According to r2SCAN+rVV10, the barium tantalum sulfide BaTa₂S₄ (Pmm2) has an indirect-exciton binding energy Eb with phonon screening included of 0.0223 eV, a binding energy of the lowest excitonic state corrected for screening by lattice polarisation of 0.0223 eV, a radius aX of the lowest-lying exciton (lattice polarisation included) of 22.7 angstrom, a relative decrease in lowest-exciton binding energy from ionic screening of 28 % and a phonon energy ħω below which 90% of the lattice screening arises of 20 meV.